{"formula": "Sc₂SnTe", "sg": "R-3m, No. 166", "xc": "r²SCAN", "formation energy per atom [eV atom⁻¹]": -1.01}
{"formula": "TiWB2", "sg": "Amm2", "xc": "r²SCAN", "V/N [Å^3/atom]": 10.2}